Calculations on Pb$_2$MgNpO$_8$ (#65) with r²SCAN yield a net magnetic moment of 0.00 μB/atom.